First-principles data

HSE06 ΔSCF on r²SCAN+rVV10 geometries run on low-cristobalite SiO2 (101) facet terminated by single silanols at 4.9/nm², surface O atom (bonded to Si, and to Sn of the adsorbate; 0.4 Å below the adsorbate-free surface's top heavy atom) beside the adsorbed product of the step Sn-O-H* + HfCl4 → Sn-O-HfCl3* + HCl (earlier: SnCl4 binds at O-H and loses Cl as HCl, then H2O replaces the grafted group's Cl with OH, releasing HCl (three times)), surface coverage 0.61 nm⁻² (remark: its lab check passed, but had no case like this; the product may have lower forms) finished: O 1s BE (vs. E_vac of the adsorbate-free surface, one-point calibration to experiment) = 537.50 eV, O 1s core-level shift with respect to the substrate line = -0.45 eV
r²SCAN ΔSCF on r²SCAN+rVV10 geometries run on hydroxyl-covered monoclinic HfO2(-111) with OH densities of 2.3 nm⁻² (terminal) and 2.3 nm⁻² (bridging), surface O atom (bonded to H and 2 Hf; 0.3 Å below the adsorbate-free surface's top heavy atom) beside the adsorbed product of the step O-H* + RuCp2 → O-Ru(C5H5)* + CpH, surface coverage 0.76 nm⁻² (remark: its lab check passed, but had no case like this; the product may have lower forms) finished: O 1s BE (vs. E_vac of the adsorbate-free surface, one-point calibration to experiment) = 536.32 eV, O 1s core-level shift with respect to the substrate line = 1.11 eV, initial-state component of the O 1s binding energy shift with respect to the substrate line = 0.16 eV, screening component of the substrate-referenced oxygen 1s binding-energy shift = 0.95 eV
PBEsol ΔSCF on r²SCAN+rVV10 geometries run on hydroxylated (0001) surface of α-Al2O3 with a bridging OH density of 15.3 nm⁻², O atom (in C9H21O3Ti; bonded to C and Ti; accepting an H bond from O; one of 3 alike) of the adsorbed product of the step O-H* + Ti(OiPr)4 → O-Ti(OiPr)3* + iPrOH, surface coverage 0.73 nm⁻² (remark: its lab check passed, but had no case like this; the product may have lower forms) finished: O 1s BE (vs. E_vac of the adsorbate-free surface, one-point calibration to experiment) = 535.00 eV, O 1s core-level shift with respect to the substrate line = 0.66 eV